Simulation summary

With r2SCAN+rVV10, we obtain for the etch step H2O2(g) → H2O (near the surface, with no covalent bond to it) + O (on the site's neighbour Si and a further Si), with the surface's Si-Si and P-Si parted (the first reaction of H2O2 near the Si-Si back bond of (*Si)2(*SiH)SiH; doped with P; P in place of a subsurface Si, two bonds from the site) on hydrogen-passivated Si(100)-2×1 surface with one hydrogen atom on each dimer atom (1.18 nm² cell) (remark: this method missed its lab check on barriers; a state is metallic, and so sensitive to the k-mesh; another bond may react more easily; for very heavy doping, and the dopant's effect is uncertain by about 0.1 eV) an activation barrier (from the adsorbed state) of 0.26 eV, a transition-state energy (relative to the separated reactants) of -0.07 eV, a reverse barrier of 3.85 eV and an overall barrier (largest rise from any state to a later one) of 0.26 eV.
Calculations on the ligand transfer F* + SOCl2 → Cl* + SOFCl, which hands Cl to the added Al atom (originally bonded to 5 F) on α-AlF₃(01-12) carrying one AlF₃ adspecies (1.92 nm² cell) with ωB97M-V//r2SCAN+rVV10 (remark: r2SCAN+rVV10 missed its lab check on barriers; a lower path may exist; the barrier may be largely the molecule's release from another site) yield an activation barrier (from the adsorbed state) of 2.65 eV, a transition-state energy (relative to the separated reactants) of 1.05 eV and a reverse barrier (from the adsorbed products) of 2.18 eV.
Calculations on the reaction In(CH3)2* + H* → InCH3* + CH4(g) (elimination from an adsorbed fragment; the group's CH3 leaves with the other site's H) at two bonded surface atoms (In-H and N-In(CH3)2) on otherwise clean InN(10-10) (1.61 nm² cell) with HSE06-D3(BJ)//r2SCAN+rVV10 (remark: not checked against measurements; a lower path may exist; the surface rearranged as it relaxed) yield an activation barrier (from the start of the path) of 1.80 eV and a reverse barrier (from the adsorbed products) of 1.93 eV.
Calculations on the reaction O-Si(OEt)3* + N2H4 → O-Si(OEt)2(NHNH2)* + EtOH (co-reactant's ligand exchange; following O-H* + Si(OEt)4 → O-Si(OEt)3* + EtOH; the grafted Si is bonded to one O of the surface) on (101)-oriented alpha-cristobalite SiO₂ with a silanol number of 4.9 OH/nm2 (all single silanols) (1.63 nm² cell) with HSE06-D3(BJ)//r2SCAN+rVV10 with a ωB97M-V cluster correction (remark: r2SCAN+rVV10 missed its lab check on barriers; a higher saddle may lie on the way) yield an activation barrier (from the adsorbed state) of 1.51 eV, a transition-state energy (relative to the separated reactants) of 0.65 eV, a reverse barrier (from the adsorbed products) of 0.67 eV and an overall barrier (largest rise from any state to a later one, desorption included) of 1.51 eV.